With SOGGA11, we obtain for MoZr₂Mg (P4/mmm) (+2.25% uniaxial deformation along [001]) (remark: doubtful: it relaxed to a cell whose proportions differ from the given one's by over 8%) a density of states within about 0.2 eV of the Fermi level of 1.039 states/eV per atom, a mean Fermi velocity of 2.626 10⁵ m/s, an energy relative to the unstrained cell of 0.437 meV/atom and a uniaxial stress, positive in tension of 0.361 GPa.